| Compound | Symmetry | Method | Remark | Highest zone-center phonon [cm⁻¹] |
|---|---|---|---|---|
| TiPtNiGa | F-43m | PET-OMat-S (machine-learned potential) | without LO-TO splitting | 213 |
| BaCaHf2O6 | Amm2 | SevenNet-l3i5 (machine-learned potential) | without LO-TO splitting | 760 |
| ScPdGa | P-6m2 | DFT-r2SCAN | without LO-TO splitting | 229 |
| rocksalt YSe | Fm-3m | DFT-r2SCAN | without LO-TO splitting | 206 |